Relaxed structures from a DFT study of interstitial O at the As core of the 90° Shockley partial in BAs (F-43m)

They can include metastable forms and reference structures, such as a clean host or a free molecule. Learned potentials proposed many of the starting structures, and made any amorphous part.

The defect in the dipole's cell (As288B288O), relaxed in r2SCAN:
577
Lattice="16.5858 -16.6472 0.0114 18.557 16.6472 -0.0169 0 0 13.5337" pbc="T T T"
As 17.354 -14.204 0.018
B 19.261 -13.496 0.02
As 13.322 -11.431 0.01
As 19.166 -11.424 0.014
B 15.265 -10.727 0.015
B 21.08 -10.704 0.01
As 9.282 -8.688 0.017
As 21.046 -8.652 0.008
As 15.217 -8.65 0.012
B 17.171 -7.963 0.011
As 17.18 -5.89 0.011
As 22.985 -5.92 0.003
B 24.931 -5.262 0.019
B 7.258 -5.174 0.009
B 13.264 -5.178 0.007
B 19.141 -5.206 0.008
As 24.955 -3.214 0.03
As 30.641 -3.213 0
As 7.192 -3.081 0.002
As 13.338 -3.09 0.008
As 19.212 -3.133 0.007
B 21.179 -2.458 -0.002
B 3.218 -2.431 0.023
B 15.351 -2.417 0.008
As 15.564 -0.341 0.022
B 0.999 0.354 0.031
B 17.546 0.35 0.002
As 17.777 2.423 0.007
As 6.5 2.486 0.005
As 12.062 2.554 0.023
B 25.705 3.014 -0.005
B 19.763 3.118 0.002
B 13.997 3.18 0.009
As 25.834 5.13 0.019
As 14.074 5.23 0.009
As 19.879 5.193 0.005
B 27.848 5.832 0.009
B 16.016 5.907 0.005
B 21.862 5.874 0.007
As 10.253 7.979 -0.007
As 16.05 7.967 0.006
As 21.901 7.961 0.006
B 12.19 8.643 0.015
B 17.991 8.662 0.002
B 23.872 8.652 0.01
As 12.182 10.683 0.033
As 17.976 10.733 0.001
As 23.859 10.749 0.003
B 14.103 11.383 -0.002
B 19.914 11.432 0.001
As 19.841 13.508 0
B 15.946 14.182 -0.006
B 26.894 -2.568 0.116
As 2.998 -0.34 0.064
B 6.747 0.391 0.076
B 11.603 0.57 0.296
As 27.194 -0.57 0.427
B 9.951 0.564 0.992
As 9.33 2.54 1.525
B 10.282 -5.129 1.648
As 10.303 -3.01 1.589
As 29.483 -0.522 1.558
O 28.027 2.091 1.627
B 7.369 5.968 1.642
As 14.457 -14.208 1.708
B 16.371 -13.499 1.713
As 16.257 -11.426 1.707
As 22.049 -11.398 1.692
B 12.285 -10.775 1.705
B 18.188 -10.73 1.706
As 12.253 -8.67 1.698
As 18.144 -8.661 1.702
As 23.936 -8.65 1.678
B 8.292 -7.971 1.709
B 14.224 -7.964 1.705
B 20.082 -7.968 1.7
B 25.877 -8.001 1.696
As 25.874 -5.973 1.706
As 14.233 -5.873 1.706
As 20.089 -5.908 1.7
As 8.291 -5.843 1.696
B 16.214 -5.194 1.705
B 22.032 -5.235 1.696
As 22.081 -3.178 1.697
As 4.246 -3.105 1.717
As 16.288 -3.115 1.708
B 29.7 -2.556 1.698
B 24.02 -2.535 1.712
B 6.202 -2.368 1.729
B 12.385 -2.356 1.682
B 18.275 -2.43 1.7
As 24.136 -0.481 1.678
As 18.463 -0.356 1.691
B 20.46 0.336 1.668
B 33.248 0.35 1.683
B 14.689 0.365 1.725
As 14.892 2.441 1.702
As 20.711 2.407 1.69
As 3.655 2.453 1.706
B 29.114 2.991 1.679
B 16.853 3.127 1.701
B 22.737 3.073 1.69
B 5.529 3.194 1.687
B 11.179 3.307 1.684
As 28.867 5.117 1.692
As 16.958 5.199 1.698
As 22.844 5.165 1.697
As 11.205 5.311 1.692
B 24.847 5.831 1.717
B 13.141 5.939 1.698
B 18.92 5.892 1.697
As 13.158 7.976 1.705
As 18.962 7.968 1.696
As 24.874 7.952 1.703
B 15.088 8.662 1.698
B 20.921 8.662 1.696
As 15.072 10.717 1.697
As 20.909 10.745 1.694
B 16.994 11.422 1.693
B 22.864 11.454 1.695
As 16.923 13.489 1.687
B 18.835 14.2 1.69
As 18.629 16.291 1.697
B 27.803 -5.311 1.755
As 27.798 -3.281 1.799
As 12.726 -0.284 1.767
B 3.973 0.374 1.768
As 26.279 2.197 1.775
As 6.039 -0.269 1.867
B 26.025 0.191 1.926
As 9.846 -0.239 3.026
B 8.355 3.277 3.248
B 9.405 -2.301 3.289
As 32.296 -0.378 3.345
B 30.271 0.333 3.325
As 8.335 5.299 3.313
As 17.358 -14.203 3.407
B 13.466 -13.517 3.424
B 19.262 -13.491 3.408
As 13.315 -11.441 3.4
As 19.165 -11.426 3.398
B 15.261 -10.735 3.398
B 21.082 -10.722 3.392
As 9.282 -8.692 3.396
As 15.216 -8.656 3.395
As 21.043 -8.667 3.39
B 11.256 -7.959 3.384
B 17.17 -7.968 3.394
B 22.972 -7.984 3.377
As 17.181 -5.894 3.394
As 22.969 -5.947 3.387
As 11.258 -5.839 3.368
B 24.911 -5.322 3.392
B 13.253 -5.162 3.398
B 19.139 -5.207 3.392
B 7.31 -5.114 3.397
As 24.915 -3.307 3.398
As 30.641 -3.197 3.405
As 13.306 -3.066 3.407
As 19.21 -3.137 3.391
As 7.299 -2.977 3.392
B 21.169 -2.457 3.388
B 3.201 -2.435 3.401
B 15.335 -2.409 3.404
As 21.314 -0.381 3.378
As 2.98 -0.342 3.415
As 15.544 -0.335 3.44
B 23.259 0.281 3.354
B 1.006 0.356 3.392
B 11.788 0.395 3.442
B 17.552 0.351 3.41
As 17.783 2.424 3.394
As 23.635 2.351 3.432
As 30.11 2.412 3.409
As 12.025 2.482 3.371
As 6.477 2.556 3.393
B 13.972 3.144 3.391
B 19.771 3.116 3.389
As 25.836 5.127 3.431
As 14.061 5.211 3.389
As 19.884 5.195 3.387
B 27.852 5.825 3.389
B 16.008 5.894 3.389
B 21.869 5.878 3.388
B 10.253 5.971 3.376
As 10.253 7.995 3.388
As 16.045 7.958 3.387
As 21.91 7.971 3.386
B 12.195 8.644 3.401
B 17.987 8.657 3.387
B 23.888 8.671 3.39
As 12.189 10.677 3.421
As 17.972 10.728 3.385
As 23.886 10.783 3.384
B 14.101 11.393 3.395
B 19.909 11.427 3.384
As 19.832 13.502 3.38
B 15.944 14.186 3.377
B 26.812 -2.592 3.505
B 25.726 3.013 3.524
B 6.929 0.56 3.694
As 26.475 -0.596 3.81
B 8.573 0.555 4.402
As 24.202 -0.576 4.935
As 9.193 2.521 4.926
As 10.291 -3.009 5.039
As 29.482 -0.401 5.046
B 7.377 5.955 5.03
As 14.452 -14.213 5.106
B 16.369 -13.504 5.107
As 16.252 -11.431 5.094
As 22.046 -11.39 5.091
B 12.297 -10.748 5.086
B 18.185 -10.734 5.091
As 12.259 -8.655 5.078
As 18.141 -8.665 5.088
As 23.94 -8.653 5.065
B 8.291 -7.973 5.089
B 14.228 -7.96 5.085
B 20.079 -7.973 5.083
B 25.875 -7.986 5.088
As 25.873 -5.956 5.097
As 14.239 -5.874 5.083
As 20.085 -5.915 5.083
As 8.291 -5.849 5.085
B 27.807 -5.3 5.123
B 16.218 -5.195 5.085
B 22.028 -5.247 5.078
B 10.276 -5.13 5.065
As 22.07 -3.199 5.08
As 4.226 -3.124 5.085
As 16.298 -3.119 5.087
B 24.009 -2.588 5.076
B 29.658 -2.497 5.083
B 6.161 -2.372 5.082
B 18.283 -2.429 5.085
B 12.335 -2.349 5.12
As 18.476 -0.355 5.095
B 20.45 0.342 5.079
B 33.239 0.349 5.05
B 3.852 0.37 5.121
B 14.571 0.372 5.146
As 27 2.347 5.145
As 14.877 2.441 5.092
As 20.701 2.415 5.091
As 3.652 2.459 5.09
B 16.848 3.123 5.084
B 22.708 3.097 5.102
B 28.987 3.092 5.078
B 5.533 3.213 5.091
B 11.129 3.178 5.058
As 11.177 5.238 5.063
As 16.957 5.198 5.082
As 22.838 5.18 5.086
As 28.892 5.174 5.08
B 13.119 5.905 5.081
B 18.92 5.888 5.08
B 24.843 5.855 5.101
As 13.146 7.955 5.088
As 18.961 7.965 5.078
As 24.871 7.963 5.086
B 15.083 8.644 5.079
B 20.92 8.655 5.079
As 15.073 10.699 5.077
As 20.905 10.738 5.075
B 16.992 11.42 5.075
B 22.857 11.441 5.075
As 16.926 13.492 5.071
B 18.841 14.2 5.073
As 18.643 16.292 5.063
As 27.794 -3.268 5.157
As 5.803 -0.289 5.173
As 12.493 -0.26 5.241
B 27.524 0.309 5.306
As 8.679 -0.269 6.404
B 9.136 -2.332 6.664
As 21.416 -0.382 6.731
As 32.36 -0.372 6.747
B 23.468 0.302 6.703
B 30.413 0.308 6.714
As 23.746 2.369 6.744
B 8.354 3.257 6.659
As 8.328 5.283 6.716
As 17.357 -14.204 6.796
B 19.263 -13.495 6.794
As 13.299 -11.441 6.782
As 19.167 -11.424 6.784
B 15.252 -10.737 6.784
B 21.081 -10.703 6.778
As 9.285 -8.682 6.782
As 15.21 -8.656 6.78
As 21.047 -8.65 6.775
B 11.26 -7.966 6.767
B 17.168 -7.966 6.779
B 22.982 -7.964 6.76
As 11.272 -5.858 6.75
As 17.18 -5.891 6.779
As 22.988 -5.918 6.771
B 24.933 -5.26 6.787
B 7.258 -5.174 6.776
B 13.264 -5.177 6.774
B 19.142 -5.204 6.776
As 24.961 -3.21 6.798
As 30.64 -3.217 6.761
As 7.192 -3.081 6.769
As 13.338 -3.09 6.776
As 19.218 -3.131 6.777
B 21.188 -2.452 6.769
B 3.218 -2.431 6.791
B 15.35 -2.416 6.777
As 2.998 -0.34 6.833
As 15.564 -0.341 6.791
B 0.998 0.354 6.801
B 6.748 0.391 6.843
B 17.545 0.351 6.774
As 17.778 2.424 6.779
As 30.008 2.379 6.78
As 6.502 2.486 6.772
As 12.061 2.554 6.79
B 25.83 3.016 6.794
B 19.763 3.119 6.778
B 31.957 3.129 6.774
B 13.995 3.18 6.775
As 25.852 5.132 6.781
As 14.073 5.231 6.776
As 19.881 5.194 6.775
B 27.847 5.843 6.769
B 10.252 5.949 6.752
B 16.015 5.908 6.772
B 21.866 5.875 6.778
As 10.253 7.979 6.76
As 16.049 7.968 6.773
As 21.903 7.961 6.774
B 12.19 8.643 6.782
B 17.991 8.663 6.77
B 23.874 8.652 6.778
As 12.181 10.682 6.798
As 17.975 10.734 6.768
As 23.86 10.749 6.77
B 14.103 11.38 6.762
B 19.913 11.433 6.768
As 19.84 13.509 6.768
B 15.942 14.183 6.759
B 26.903 -2.577 6.874
B 11.602 0.57 7.063
As 27.21 -0.582 7.17
B 9.951 0.564 7.758
As 29.49 -0.549 8.312
As 9.33 2.54 8.292
As 23.937 -8.649 8.445
B 10.282 -5.127 8.415
As 10.303 -3.009 8.356
B 12.384 -2.355 8.449
As 24.231 -0.409 8.45
B 20.471 0.34 8.435
B 7.371 5.968 8.409
As 14.422 -14.212 8.476
B 16.352 -13.501 8.479
As 16.25 -11.428 8.474
As 22.051 -11.397 8.459
B 12.266 -10.784 8.473
B 18.185 -10.731 8.473
As 12.242 -8.673 8.466
As 18.144 -8.66 8.469
B 8.293 -7.967 8.476
B 14.217 -7.97 8.473
B 20.085 -7.963 8.467
B 25.878 -8.002 8.463
As 25.874 -5.974 8.473
As 14.23 -5.876 8.473
As 20.096 -5.899 8.467
As 8.292 -5.842 8.463
B 27.803 -5.314 8.522
B 16.213 -5.195 8.472
B 22.045 -5.22 8.464
As 22.108 -3.154 8.465
As 4.247 -3.105 8.484
As 16.289 -3.115 8.475
B 29.7 -2.575 8.463
B 24.06 -2.492 8.481
B 6.202 -2.368 8.495
B 18.278 -2.429 8.467
As 18.47 -0.355 8.459
As 12.724 -0.284 8.534
B 33.235 0.348 8.451
B 3.974 0.374 8.535
B 14.687 0.366 8.492
As 26.741 2.315 8.545
As 14.89 2.442 8.469
As 20.732 2.409 8.457
As 3.663 2.454 8.473
B 28.883 2.985 8.471
B 16.848 3.129 8.468
B 22.774 3.074 8.458
B 5.534 3.194 8.454
B 11.179 3.307 8.451
As 28.835 5.119 8.462
As 16.957 5.201 8.464
As 22.856 5.165 8.463
As 11.205 5.311 8.459
B 24.86 5.83 8.484
B 13.14 5.94 8.465
B 18.919 5.894 8.463
As 13.158 7.977 8.472
As 18.961 7.97 8.463
As 24.879 7.951 8.469
B 15.087 8.662 8.465
B 20.921 8.663 8.462
As 15.071 10.718 8.464
As 20.909 10.746 8.461
B 16.992 11.422 8.46
B 22.864 11.454 8.462
As 16.919 13.49 8.454
B 18.831 14.201 8.457
As 18.622 16.292 8.464
As 27.796 -3.286 8.566
As 6.04 -0.269 8.634
B 26.189 0.286 8.703
As 9.846 -0.239 9.793
B 8.357 3.277 10.015
B 22.974 -7.981 10.143
As 11.258 -5.837 10.135
B 9.405 -2.301 10.056
As 21.339 -0.373 10.137
As 32.282 -0.38 10.113
B 23.293 0.302 10.111
B 30.236 0.314 10.089
As 29.975 2.387 10.147
As 12.024 2.482 10.139
B 19.769 3.116 10.145
B 31.945 3.118 10.145
As 8.336 5.299 10.08
B 10.254 5.971 10.143
As 19.831 13.502 10.146
B 15.939 14.185 10.145
As 17.363 -14.203 10.162
B 19.266 -13.491 10.167
As 13.294 -11.449 10.163
As 19.166 -11.425 10.162
B 15.249 -10.743 10.163
B 21.083 -10.72 10.157
As 9.283 -8.685 10.166
As 15.21 -8.661 10.162
As 21.045 -8.665 10.156
B 11.254 -7.955 10.153
B 17.168 -7.97 10.16
As 17.181 -5.894 10.16
As 22.973 -5.943 10.153
B 24.914 -5.316 10.158
B 13.253 -5.161 10.164
B 19.142 -5.205 10.158
B 7.31 -5.114 10.164
As 24.925 -3.297 10.165
As 30.638 -3.201 10.177
As 13.306 -3.065 10.173
As 19.217 -3.133 10.156
As 7.299 -2.977 10.159
B 3.2 -2.435 10.167
B 15.334 -2.409 10.17
B 21.18 -2.448 10.152
As 2.979 -0.343 10.181
As 15.544 -0.335 10.205
B 1.004 0.356 10.156
B 11.787 0.395 10.208
B 17.55 0.352 10.173
As 17.782 2.425 10.155
As 23.706 2.36 10.181
As 6.479 2.556 10.16
B 13.97 3.145 10.158
As 25.846 5.126 10.203
As 14.06 5.211 10.156
As 19.885 5.195 10.151
B 27.846 5.836 10.165
B 16.007 5.895 10.155
B 21.872 5.879 10.15
As 10.253 7.995 10.155
As 16.044 7.959 10.155
As 21.911 7.971 10.151
B 12.194 8.644 10.169
B 17.986 8.657 10.154
B 23.889 8.67 10.156
As 12.187 10.677 10.19
As 17.971 10.729 10.151
As 23.887 10.782 10.15
B 14.1 11.391 10.164
B 19.908 11.427 10.15
B 26.822 -2.587 10.277
B 25.821 3.01 10.256
B 6.93 0.56 10.46
As 26.511 -0.585 10.58
B 8.573 0.555 11.169
As 24.21 -0.569 11.697
As 9.193 2.521 11.694
As 14.458 -14.211 11.834
B 16.373 -13.504 11.844
As 12.259 -8.655 11.845
As 23.94 -8.652 11.832
B 20.08 -7.972 11.848
As 14.239 -5.874 11.849
As 20.086 -5.913 11.849
B 22.029 -5.244 11.843
B 10.275 -5.13 11.833
As 22.073 -3.196 11.844
As 10.291 -3.009 11.807
B 24.014 -2.581 11.841
B 6.161 -2.372 11.848
B 18.283 -2.429 11.847
As 29.479 -0.4 11.834
B 20.45 0.343 11.831
B 33.234 0.348 11.815
As 20.698 2.415 11.839
B 16.848 3.123 11.847
B 22.701 3.096 11.828
B 11.129 3.178 11.826
As 11.177 5.237 11.83
As 16.956 5.198 11.847
As 22.836 5.179 11.847
B 13.12 5.905 11.848
B 18.92 5.888 11.844
B 7.377 5.955 11.796
As 18.961 7.965 11.844
B 15.083 8.644 11.847
B 20.92 8.655 11.844
As 15.072 10.7 11.846
As 20.905 10.738 11.841
B 16.992 11.42 11.842
B 22.857 11.441 11.841
As 16.925 13.492 11.838
B 18.841 14.2 11.839
As 18.641 16.29 11.827
As 16.253 -11.43 11.854
As 22.047 -11.39 11.857
B 12.297 -10.748 11.855
B 18.186 -10.733 11.854
As 18.142 -8.664 11.853
B 8.29 -7.973 11.858
B 14.228 -7.96 11.852
B 25.876 -7.985 11.854
As 25.873 -5.955 11.864
As 8.291 -5.849 11.852
B 27.806 -5.297 11.894
B 16.218 -5.195 11.851
As 27.792 -3.263 11.933
As 4.226 -3.124 11.851
As 16.298 -3.119 11.851
B 29.658 -2.495 11.859
B 12.335 -2.349 11.886
As 18.476 -0.354 11.854
As 5.803 -0.289 11.938
B 3.852 0.37 11.886
B 14.571 0.372 11.911
As 14.877 2.441 11.857
As 3.652 2.459 11.852
B 28.987 3.092 11.883
B 5.533 3.213 11.856
As 28.891 5.174 11.852
B 24.84 5.855 11.866
As 13.146 7.955 11.856
As 24.87 7.963 11.852
As 12.493 -0.26 12.007
As 26.995 2.346 11.963
B 27.522 0.309 12.104
As 8.678 -0.269 13.172
B 9.136 -2.332 13.431
B 8.352 3.257 13.427
B 13.491 -13.502 13.521
B 11.261 -7.97 13.536
B 22.981 -7.966 13.526
As 11.272 -5.86 13.517
As 21.392 -0.388 13.49
As 32.365 -0.375 13.519
B 23.431 0.286 13.46
B 30.428 0.323 13.488
As 23.664 2.362 13.485
As 30.159 2.411 13.506
As 8.327 5.283 13.483
B 10.252 5.949 13.519
